1. ScGaAlN$_{3}$ in #156, +3.6% shear strain between [1-100] and [11-20]: GLLB-SC hole effective mass (harmonic mean over directions) 0.719 m_0
2. LaAlTa2O8 in C2: GGA-PBE (remark: doubtful) hole effective mass (harmonic mean over directions) 2.719 m_0
3. GeC$_{5}$ in #156, +1.2% biaxial strain in the (0001) plane: DFT-LDA hole effective mass (harmonic mean over directions) 0.459 m_0, strain energy 5.007 meV atom⁻¹, average of the two in-plane principal stresses (tension taken as positive) 8.827 GPa
4. lanthanum niobate in #115: r2SCAN meta-GGA (remark: doubtful) hole effective mass (harmonic mean over directions) 5.278 m_0